Calculated properties

formula	case	functional	force pulling the SiCl back (at 39.09 fs) [eV/Å]	force pulling the SiCl back (at 45.03 fs) [eV/Å]	force pulling the SiCl back (at 52.24 fs) [eV/Å]	force pulling the SiCl back (at 58.61 fs) [eV/Å]	force pulling the SiCl back (at 66.24 fs) [eV/Å]	force pulling the SiCl back (at 72.92 fs) [eV/Å]
α-cristobalite SiO2(101) with 4.9 single silanols per nm², then modified (added HCl: 0.6 per nm²)	recoil ejection of SiCl from the surface, kick along the outward normal to the group SiCl as a whole, which has 3 Si-O bonds to the surface and whose Si lies 3.51 Å below the highest atom, 1.63 nm² cell at 0 K, one trajectory after a recoil of 41.5 eV	r2SCAN molecular dynamics	2.70	2.35	1.49	0.90	0.51	0.32